Calculated properties

Within HSE06 ΔSCF on r²SCAN+rVV10 geometries, a surface Hf atom (bonded to 6 O; 0.9 Å below the adsorbate-free surface's top heavy atom) beside reacted SiF4 (split into F3Si (on Hf and O) and F (on Hf)) on bare m-HfO2(001) surface (coverage 0.95 per nm²) (remark: its lab check passed, but had no case like this; the surface is metastable, as it has a lower form; other products may be lower; less sure for a transition metal in a compound) is found to have an E_B(Hf 4f7/2) − E_B(substrate Hf 4f7/2) of 0.02 eV.